DFT results

[HSE06] Au_ad on free-standing ML WSi2N4 (remark: not checked against measurements): formation energy of the neutral defect relative to bulk fcc Au = 2.86 eV
[harmonic transition-state theory on r2SCAN+rVV10//rev-vdW-DF2] CH3CH2CHC(ads) → CH3CHCHC(ads) + H(ads) on hexagonal MoSi2(10-11) (Si termination) (remark: the same calculation in rev-vdW-DF2 missed its lab check on barriers): log10 kf(200 °C) in s⁻¹ = 0.4, log10 kf(300 °C) in s⁻¹ = 2.6, log10 kf(400 °C) in s⁻¹ = 4.2, log10 of the site-normalized backward rate constant in s⁻¹ at unit coverages, 300 °C = 1.8
[LC-ωPBE-D3(BJ)/SMD//B3LYP-D4] process H2O2 + GeF(OH)(GeH3)2 → H2O + GeF(OH)(GeH3)(OGeH3) in the aqueous phase, in pure water, 1 M undissociated molecules, continuum solvation only (remark: checked against only a few measurements): reaction free energy at 25 °C = -374.9 kJ mol⁻¹
[r2SCAN+rVV10] β-PbF2 (111) facet, ligand transfer F* + SiCl2(CH3)2 → Cl* + SiFCl(CH3)2, which hands Cl to a top Pb atom (originally bonded to 7 F), 1.35 nm² surface cell (remark: not checked against measurements; may include a rearrangement of the surface): net reaction energy including product desorption, relative to the separated reactants = -0.95 eV
[r2SCAN on HSE06 geometries] tetragonal rutile stannic oxide, C dopant on an O site, charge +3, spin 1/2, about C1 symmetry, nucleus: O with 1 C at 1.38 Å and 2 Sn at 2.25 to 2.29 Å, 1.38 Å from the atom with the most spin (remark: this charge is never the stable one; a lower, rearranged state exists): quadrupolar coupling constant χ of oxygen-17 = -7.76 MHz, integrated spin magnetization in the atom's Voronoi volume = 0.044 electrons
[r2SCAN molecular dynamics] bare a-HfO2 modified by 2:1 F-for-O replacement (2.5/nm²), recoil ejection of HfF from the surface, E_recoil = 17.18 eV applied to HfF as a whole, directed along the outward surface normal, 2 Hf-O and 2 Hf-F surface bonds, Hf 1.83 Å below the topmost atom, 1.19 nm² cell, 0 K, single trajectory (remark: a learned potential made the glass): potential energy gain after 144.86 fs = 10.05 eV, potential energy gain after 177.14 fs = 11.12 eV
[r2SCAN+rVV10] clean W-terminated WC(0001) surface with an adsorbed Mg_4 cluster, best structure from the search, no reaction with the substrate (remark: this method missed its lab check): binding energy per atom relative to isolated adatoms (positive = bound) = 0.18 eV, E_f/atom, referenced to the bulk metal = -0.35 eV, Eb/n relative to isolated gas-phase atoms (positive = bound) = 2.16 eV, fragmentation energy into adsorbed clusters of 2 and 2 atoms = 0.38 eV
[harmonic transition-state theory on optB88-vdW//rev-vdW-DF2] SiH3N(C(CH3)(NCH(CH3)2))(CH(CH3)2)* decomposition to SiH3* and iPr-amd* on CoSi2(110) with Co/Si termination, iPr-amd: N,N'-diisopropylacetamidinate (remark: the same calculation in rev-vdW-DF2 missed its lab check on barriers; the path may rise further; it probably has a faster way to split; only an estimate, as no saddle converged): log10 of the site-normalized backward rate constant in s⁻¹ at unit coverages, 300 °C = -2.1, reactive sticking coefficient at 300 °C (log10) = -0.9
[RPBE//rev-vdW-DF2] *SiCl2N(CH3)2 decomposition to *N(CH3)2 + *SiCl2 over the Ni/Si-terminated (010) facet of NiSi (lattice constants b < a < c): Ea from the adsorbed reactant = 0.57 eV
[r2SCAN+rVV10] polar Pca2₁ phase of HfO2 with 12.5 cat.% Al and 6.25 cat.% W, no applied stress, Hf26Al4W2O64 quasirandom supercell (one configuration), homogeneous reversal via polar-spacer layer interchange (remark: not checked against measurements): switching barrier Eb = 12.7 meV per formula unit, end-point energy difference of the switching path (final minus initial) at fixed dopant arrangement = -24.9 meV per formula unit, switched charge density along c divided by two (Ps) = 34.7 μC cm⁻²
[ωB97X-D3(BJ)] saddle point for gas-phase formation of GeH3SiHCl2 from SiH2Cl2 and GeH2 by insertion, on the singlet potential energy surface: Si-H distance (breaking bond) = 1.64 angstrom, Mayer bond order of the breaking Si–H bond = 0.55, d(Si–Ge) of the forming bond = 2.48 angstrom, Mayer bond order (MBO) of the Si–Ge bond being formed = 0.67, d(Ge–H) of the forming bond = 1.80 angstrom, Mayer bond order (MBO) of the Ge–H bond being formed = 0.40
[rev-vdW-DF2] solid Li2(C11H25N2Si)2 (C11H25N2Si has SMILES CC(C)[N-][Si](C)(C)CN1CCCCC1), molecular crystal in the C2/c structure, primitive cell of 2 formula units: density ρ = 1.092 g/cm3, lattice constant along the unique axis = 8.187 angstrom
[DD-PBE0 on HSE06 geometries] Si2N2O (Cmc21), N on O's site next to N on O's site, charge +1, spin 1/2, about Cs symmetry, nucleus: N with 1 N at 1.37 Å and 2 Si at 1.84 Å, part of the defect, 1.37 Å from the atom with the most spin: isotropic hyperfine parameter A_iso of ¹⁴N = 19.5 MHz, ¹⁴N anisotropic hyperfine constant b (A∥ = a + 2b) = 21.7 MHz, ¹⁴N nuclear quadrupole coupling constant = 3.78 MHz, integrated spin magnetization in the atom's Voronoi volume = 0.404 electrons
[optB88-vdW//rev-vdW-DF2] reaction ZrCpCl3(g) + 35/2 Al(CH3)3(g) → ZrAl3(s) + 23/2 AlCp(g) + 3 AlCl(g) + 105/2 H2(g) (remark: this method missed its lab check, putting depositions too far uphill): ΔE_elec of reaction = 42.35 eV, Gibbs free energy of reaction at 200 °C and 1 bar partial pressure of each gas = 12.42 eV, Gibbs free energy of reaction at 300 °C and 1 bar partial pressure of each gas = 7.91 eV, Gibbs free energy of reaction at 400 °C and 1 bar partial pressure of each gas = 3.33 eV
[transition-state theory on r2SCAN+rVV10] glassy GeSe, reaction Ge-Ge + HCl → Ge-Cl + H-Ge of one molecule with one Ge-Ge bond, single Ge–Ge bond (2.6 Å) chosen for a low TS energy, attacked Ge with 3 Se and 1 Ge neighbours, leaving Ge with 2 Se and 1 Ge neighbours at angles of 92° and 93° to the bond (remark: not checked against measurements; a learned potential made the glass; the highest of 2 saddles; the attacked bond doesn't fully break; no tunnelling or back reaction): log10 prefactor (s⁻¹, incl. ZPE term, 25 °C) = 13.4, log₁₀ of the elementary-step rate constant in s⁻¹ once the molecule has reached the bond, at 400 °C = 8.1, log10(r/s⁻¹) for the per-bond rate r at 400 °C and an equilibrium gas pressure of 1 bar = 0.1, log10 prefactor (s⁻¹, incl. ZPE term, 400 °C) = 13.1, log₁₀ of the elementary-step rate constant in s⁻¹ once the molecule has reached the bond, at 900 °C = 10.2, log10(r/s⁻¹) for the per-bond rate r at 900 °C and an equilibrium gas pressure of 1 bar = 2.5
[r2SCAN] Ni_i in amorphous GeSe, q = 0, average of the lowest-energy sites of the cells (remark: not checked against measurements; a learned potential made the glass): solution energy with respect to elemental bulk Ni = -0.36 eV, insertion energy relative to an isolated Ni atom = -4.95 eV
[r2SCAN] MgAl2O4 (magnesium aluminum oxide) (Fd-3m), spinel-type structure, shear on the (111) plane in the [1-10] direction, remaining stresses relaxed to zero (remark: past the first instability in r2SCAN): frequency of the softest zone-centre optical mode under 28% shear strain (negative values denote imaginary modes) = -0.92 THz, frequency of the softest zone-centre optical mode under 31.5% shear strain (negative values denote imaginary modes) = -4.44 THz, frequency of the softest zone-centre optical mode under 35% shear strain (negative values denote imaginary modes) = -6.05 THz, frequency of the softest zone-centre optical mode under 38.5% shear strain (negative values denote imaginary modes) = -6.96 THz
[r2SCAN+rVV10] Si(111) surface with every top-layer Si capped by one OH, after 5.2 OH per nm² are exchanged for Cl, 1.15 nm² surface cell (remark: from a provisional projection): arithmetic mean of the Cl-Si ICOHP over added Cl atoms bonded to 1 Si = -6.95 eV, ICOBI bond index of the Cl–Si bonds, averaged over added Cl with Si coordination number 1 = 0.88
[LAK on r2SCAN geometries] germanium-doped α-Ga2O3 (R-3c), 3.12% Ga-site substitution, 1.3×10²¹ cm⁻³, neutral dopants on a regular lattice, r2SCAN cell of the dopant-free crystal, SOC off (remark: not checked against measurements): εF − εc for the undoped host with a jellium background at matched electron concentration = 1.261 eV
[r2SCAN + T-matrix] wurtzite aluminium nitride (P63mc), W dopant on an Al site, in the q = +3 charge state (remark: not checked against measurements; the defect's scattering is probably a little low; a charged defect's resonance can depend on the cell's size): lowest resonance frequency in phonon scattering from the phase shifts, including broad resonances = 3.5 THz
[r2SCAN] beta-gallia (C2/m), complex formed by an O vacancy and a S dopant on an O site, O sites with 3 Ga ligands, mean bond length 1.91 Å, and 3 Ga ligands, mean bond length 1.87 Å, net spin moment 1 μB when the charge is +1 and 0 μB when it is 0, metastable geometry at charge +1 (remark: one charge is never the lowest (negative U); the host also self-traps holes; such barriers missed their lab check, and real ones can be far lower): ΔEb for h⁺ capture (Marcus), initial charge state 0 = 0.00 eV
[r2SCAN on r2SCAN+rVV10 geometries] glassy Zr2Al2O7, one Ne atom, lowest-energy site in one cell, centered 2.04 Å from the nearest atom of the pristine glass, shortest contact Ne–O 2.46 Å (remark: not checked against measurements; a learned potential made the glass; bonds of the glass change): gas insertion energy E_ins (w.r.t. the free gas, negative for binding) = 0.99 eV
[RPBE + harmonic transition-state theory on rescaled rev-vdW-DF2 geometries and vibrations] inward diffusive transport of N at the mixed Co–Si termination of CoSi(100), 5.1 at./nm² of adsorbed N (4 per simulation cell), surface-to-subsurface migration of the weakest-bound atom between its most stable sites, final depth up to 2.15 Å, others as surface spectators (remark: not checked against measurements; metastable, as a structure with two adatoms bonded lies lower; the saddle leads to a state with a displaced host atom): log₁₀(k/s⁻¹) at 200 °C = 5.8, log₁₀(k/s⁻¹) at 300 °C = 7.0, log₁₀(k/s⁻¹) at 400 °C = 8.0
[r2SCAN+rVV10] (101) surface of α-cristobalite SiO2 with 4.9 Q³ silanols/nm², band of the Si-O stretch of O bonded to Ga and Si (one mode per cell) at the reacting site after the step O-SiMe3* + GaMe3 → O-GaMe2* + SiMe4 (earlier: SiMe3(NMe2) binds at O-H and loses NMe2 as HNMe2), cell area 1.6 nm² (remark: the product may have lower forms): mean internuclear distance r of the bonds taking part in the stretch = 1.597 angstrom, bond-projected interatomic force constant in Cartesian coordinates = 29.9 eV/Å², portion of the band attributable to the stated motion = 80 %
[r2SCAN on r2SCAN+rVV10 geometries] adsorbate-free Co(0001), surface Co atom (bonded to 9 Co, and to O of the adsorbate; 0.2 Å above the adsorbate-free surface's top heavy atom; one of 2 alike) beside intact adsorbed O3, coverage = 1.19/nm2 (remark: at best metastable, as a reacted form is lower): Bader effective charge of cobalt in the ground state = 0.23 e, Bader charge of Co with the core hole (hole charge included) = 0.10 e, ground-state spin moment on the cobalt atom = 1.87 μ_B, μ_spin(Co) with the core hole = 0.56 μ_B
[PBEsol on rescaled r2SCAN geometries] Al (Fm-3m), Co-N pair (Co on Al's site and interstitial N), 108-site supercell (remark: not checked against measurements; may not be converged with the k-mesh): Eb of the most stable configuration found (Eb > 0 for attraction) = 0.023 eV
[optB88-vdW//rev-vdW-DF2] CH3CH2OH* dissociation to CH3CHOH* and H* on the Rh(111) surface with 1.9 preadsorbed EtCp ligands per nm², surface cell area 1.57 nm² (remark: the same calculation in rev-vdW-DF2 missed its lab check on clean surfaces' barriers; any barrier to entering the layer is left out): energy of the activated complex relative to the reactant in the gas phase = 0.09 eV
[r2SCAN on r2SCAN+rVV10 geometries] adsorbate-free Mo(110), surface Mo atom (bonded to 10 Mo, and to Si of the adsorbate; level with the adsorbate-free surface's top heavy atom; one of 2 alike) beside reacted SiH3 (split into SiH (on Mo) and 2 × H (on Mo)), coverage = 0.89/nm2 (remark: other products may be lower): Bader effective charge of molybdenum in the ground state = -0.02 e, Bader charge of Mo with the core hole (hole charge included) = -0.51 e, full span of initial-state Mo 3d5/2 XPS shifts within the set of like atoms (highest − lowest) = 0.25 eV
[r2SCAN ΔSCF on r2SCAN+rVV10 geometries] bare Cu(111), Si atom (bonded to 3 F, and to Cu of the surface) of intact adsorbed SiF3, coverage 1.14 per nm² (remark: not checked against measurements): EB(Si 2p3/2) + Φ(adsorbate-free surface) − EB(Si 2p3/2 of Si bonded to 4 H in gas-phase SiH4) = -0.52 eV, initial-state Si 2p3/2 binding energy shift (vs. Si bound to 4 H in gaseous SiH4, work function of the adsorbate-free surface added) = 2.20 eV, final-state (FS) term of the Si 2p3/2 CLS (ref. Si bound to 4 H in SiH4 gas, adsorbate-free surface WF added) = -2.72 eV
[LAK on r2SCAN geometries] amorphous Ga-Zn oxide (Ga:Zn = 1:1), Ga atom (bonded to 4 O; 3.97 Å from the defect) at an O vacancy holding two H (charge 0; as two H on metals; the missing O was bonded to 2 Ga and 1 Zn; nearest metals Ga at 1.7 Å, Ga at 2.9 Å, Ga at 3.1 Å, Zn at 3.6 Å and Ga at 3.7 Å) (remark: such values missed their lab check; a learned potential made the glass; includes a lasting rearrangement of the glass): ⁷¹Ga NMR quadrupolar coupling parameter C_Q = -11.3 MHz
[PBEsol on HSE06 geometries] sapphire (aluminium oxide), Rh dopant on an Al site, charge +1, spin 1/2, about C1 symmetry, nucleus: O with 3 Al at 1.86 to 2.00 Å and 1 Rh at 1.95 Å, 1.95 Å from the atom with the most spin: isotropic ¹⁷O HFCC = -4.04 MHz, ¹⁷O anisotropic HFCC A_aniso (A∥ = A_iso + 2A_aniso) = -10.9 MHz, quadrupolar coupling constant χ of oxygen-17 = -4.49 MHz, integrated spin magnetization in the atom's Voronoi volume = 0.063 electrons
[r2SCAN+rVV10] amorphous InGaZnO4 with 6.9 OH per nm², band of the bend of OH bonded to Ga (one mode per cell) at the reacting site after the step O-SnMe3* + H2O → O-SnMe2(OH)* + CH4 (earlier: SnMe4 binds at O-H and loses Me as CH4), 1.2 nm² cell (remark: such values missed their lab check in r2SCAN+rVV10; one small patch, and a learned potential made the glass; the product may have lower forms): harmonic vibrational frequency = 1019 cm⁻¹, harmonic frequency with H replaced by D = 750 cm⁻¹